PBEsol+D3(BJ) gives monoclinic barium strontium magnesium arsenide BaSrMgAs2 (space group Cm) (remark: doubtful: it includes the strain energy of another functional's geometry) an energy of mixing ΔE_mix (reference states: Ba2MgAs2 and Sr2MgAs2, both in space group Cmc21) of 8.714 meV/atom.